{"compound": "rock-salt TaC", "space_group": "Fm-3m, cubic", "method": "vdW-DF2", "density of states within about 0.4 eV of the Fermi energy [states/eV per atom]": 0.347}
{"compound": "Ba2 Sr2 Zn1", "system": "thin (001)-oriented layer, about 13 Å thick (on the ordered crystal's own axes)", "method": "HSE12s", "workfunction [eV]": 2.60}
{"compound": "Ba1 Cd1 O1 Se1", "space_group": "P6_3mc, hexagonal", "system": "indium replacing cadmium, 1 in 8", "method": "r²SCAN+D4", "remark": "doubtful: the moment doesn't fit the electron count, so bands are partly filled on this k-mesh", "net magnetic moment of the simulation cell (spin only) [Bohr magnetons]": 0.556, "largest local spin magnetic moment μ_spin [Bohr magnetons]": 0.053}
{"compound": "Br6 Ge1 Tl1 Y1", "space_group": "P312, trigonal", "system": "(11-20) slab, 3.6 Å film", "method": "r²SCAN+SOC", "remark": "doubtful: it includes the strain energy of another functional's geometry", "specific surface energy [J m-2]": 0.18}
{"compound": "paramontroseite VO2", "space_group": "Pnma, orthorhombic", "system": "sodium replacing vanadium, 1 in 8", "method": "HISS", "net magnetic moment of the simulation cell (spin only) [Bohr magnetons]": 4, "largest local spin magnetic moment μ_spin [Bohr magnetons]": 0.865}
{"compound": "Cu1 H1 O5 Se1 Tl1", "space_group": "P2_1/m, monoclinic", "system": "lead replacing thallium, 1 in 4", "method": "hybrid DFT (HSE06)", "remark": "not the ground state", "computed energy gap between occupied and unoccupied states [eV]": 0.338, "net magnetic moment of the simulation cell (spin only) [Bohr magnetons]": 3, "largest local spin magnetic moment μ_spin [Bohr magnetons]": 0.781}
{"compound": "K3 Sb2", "space_group": "C2/c, monoclinic", "method": "PET-OMAD-S (machine-learned potential)", "V/N [Å^3/atom]": 37.6}
{"compound": "Ca2PdAu", "system": "(110) film, about 10 Å thick, with Mg for the outermost Ca", "method": "hybrid DFT (HSE06)", "computed band gap Eg [eV]": 0.00}
{"compound": "Mg4 N8 Ta3 Ti1", "space_group": "R-3m, rhombohedral", "system": "carbon replacing nitrogen (next to 3 Mg, 2 Ta and 1 Ti), 1 in 16", "method": "r²SCAN+D3(BJ)", "substitution energy E_sub [eV]": 2.20}
{"compound": "InGa7As8", "space_group": "Pm", "system": "neutral As vacancy (site 8 of 8), 32-atom cell, from the pure elements", "method": "vdW-DF-cx", "remark": "doubtful: it includes the strain energy of another functional's geometry", "formation enthalpy [eV]": 2.94}
{"compound": "L12 TiCo3", "space_group": "Pm-3m, cubic", "method": "DFT (r2SCAN)", "remark": "doubtful", "density of states within about 0.4 eV of the Fermi energy [states/eV per atom]": 0.762, "spin polarization ratio near the Fermi energy [%]": -89.62, "largest local spin magnetic moment μ_spin [Bohr magnetons]": 1.281}
{"compound": "Pt2SnSb3", "space_group": "Pm", "system": "Pb substituting for Sb (site 3 of 3), 16.7% Pb", "method": "MS-PBEl", "density of states within about 0.4 eV of the Fermi energy [states/eV per atom]": 0.308}
{"compound": "Hf1 Mg2 Zn3", "space_group": "P4/mmm, tetragonal", "method": "PET-OMAD-S (machine-learned potential)", "elastic stiffness coefficient c44 [GPa]": 65.35, "Voigt-Reuss-Hill Poisson ratio ν_VRH": 0.262, "polycrystalline longitudinal sound velocity [km/s]": 4.223, "transverse sound velocity vt of the polycrystalline aggregate [km/s]": 2.398, "Debye temperature derived from elastic moduli [K]": 308.4}
{"compound": "Hf2 S5 Se1 Sn1", "space_group": "Cm, monoclinic", "method": "r²SCAN+D3(BJ)", "average electron effective mass [mₑ]": 0.53}
{"compound": "Cr1 N3 Zr2", "space_group": "Immm, orthorhombic", "system": "(001) slab, 9.3 Å film", "method": "hybrid DFT (HSE06)", "density of states within about 0.2 eV of the Fermi energy [states/eV per atom]": 0.238, "spin polarization ratio near the Fermi energy [%]": 25.41, "largest local spin magnetic moment μ_spin [Bohr magnetons]": 2.704}
{"compound": "As1 K1 Li2", "space_group": "Pmmn, orthorhombic", "system": "(100) slab, 8.9 Å film", "method": "PBEsol+D3(BJ)", "remark": "doubtful: it includes the strain energy of another functional's geometry", "specific surface energy [J m-2]": 0.80}
{"compound": "BaSrSi", "space_group": "F-43m", "system": "neutral Sr vacancy, 24-atom cell", "method": "DFT (r2SCAN)", "average outward movement of the atoms coordinating the defect site [Å]": 0.171, "largest host-atom relaxation distance [Å]": 0.205}
{"compound": "ordered Sr0.25Ca0.75Mg", "space_group": "P4/mmm, tetragonal", "system": "zirconium replacing calcium (site 1 of 3), 16.7% Zr", "method": "hybrid DFT (HSE06)", "density of states within about 0.4 eV of the Fermi energy [states/eV per atom]": 0.655}
{"compound": "Be1 Mg1 Se2", "space_group": "Cm, monoclinic", "system": "(010) slab, 3.8 Å film", "method": "DFT (PBEsol)", "specific surface energy [J m-2]": 0.38}
{"compound": "Sr2ZnO3", "space_group": "C2/c", "method": "optB88-vdW", "computed band gap Eg [eV]": 2.64}
{"compound": "Ni3 Rh1 Se8", "space_group": "P-3m1, trigonal", "system": "free-standing 2D crystal, 1 layer", "method": "r²SCAN-L", "remark": "doubtful: it includes the strain energy of another functional's geometry", "heat of formation [eV atom⁻¹]": -0.29}
{"compound": "Ga3 In3 S1 Se5", "space_group": "Cm, monoclinic", "system": "free-standing 2D crystal, 2 layers", "method": "r²SCAN+D3(BJ)", "remark": "doubtful", "electron affinity (EA) [eV]": 4.15}
{"compound": "As1 O4 Ru1", "space_group": "I4_1md, tetragonal", "method": "r²SCAN+rVV10", "density of states within about 0.4 eV of the Fermi energy [states/eV per atom]": 0.369}
{"compound": "Cd2 Cu1 In1 S4", "space_group": "I-42m, tetragonal", "method": "vdW-DF2", "computed band gap Eg [eV]": 0.20}
{"compound": "Ag1 Mg1 Se4 Zn2", "space_group": "I-42m, tetragonal", "system": "gold replacing zinc, 1 in 8", "method": "DFT (r2SCAN)", "density of states within about 0.4 eV of the Fermi energy [states/eV per atom]": 0.521}
{"compound": "Nb1 Ni1 P1 Zr1", "space_group": "P2_1/m, monoclinic", "system": "(010) slab, 8.9 Å film", "method": "DFT (PBEsol)", "specific surface energy [J m-2]": 2.52}
{"compound": "Au4 Bi2 Ge1", "space_group": "P2_1/m, monoclinic", "system": "(110) slab, 9.0 Å film", "method": "DFT (r2SCAN)", "workfunction [eV]": 4.22}
{"compound": "Cu5 Ge1 Pt2", "space_group": "Pbam, orthorhombic", "system": "palladium replacing platinum, 1 in 8", "method": "HISS", "density of states within about 0.4 eV of the Fermi energy [states/eV per atom]": 0.221}
{"compound": "SrLa2RuO6", "space_group": "R-3", "system": "neutral Li interstitial, 30-atom cell", "method": "hybrid DFT (HSE06)", "computed widest DOS gap near the Fermi level EF [eV]": 1.697, "computed energy gap between occupied and unoccupied states [eV]": 1.697, "net magnetic moment of the simulation cell (spin only) [Bohr magnetons]": 5, "largest local spin magnetic moment μ_spin [Bohr magnetons]": 1.376}
{"compound": "Rh2PdSb", "space_group": "I4/mmm", "system": "Ni substituting for Rh, 1 in 16", "method": "r²SCAN+rVV10", "substitution energy E_sub [eV]": 0.24}
{"compound": "ordered NbSnS3.5Se0.5", "space_group": "P3m1, trigonal", "method": "r²SCAN+D3(BJ)", "lattice constant a [Å]": 3.537, "length of lattice vector c [Å]": 23.83}
{"compound": "Mo6 Nb2 W3", "space_group": "C2/m, monoclinic", "method": "DFT (r2SCAN)", "lattice constant a [Å]": 28.61, "lattice constant b [Å]": 4.501, "length of lattice vector c [Å]": 2.759, "D_calc [g/cm3]": 12.30, "mean nearest-neighbor separation [Å]": 2.726, "conventional unit-cell parameter β [°]": 93.64}